{"compound": "clean (100) surface of Si₀.₅Ge₀.₅ with a p(2×2) arrangement of buckled dimers", "system": "recoil ejection of Ge from the surface, kick 50° from the outward normal at a random open azimuth to the Ge atom, which has 2 Ge-Ge and 1 Ge-Si bonds to the surface and is outermost, 1.22 nm² cell at 0 K", "method": "DFT (r2SCAN)", "mean length of its Ge-Ge bonds to the surface (before the kick) [Å]": 2.54, "interatomic distance in the Ge–Si bond to the surface before momentum transfer [Å]": 2.46}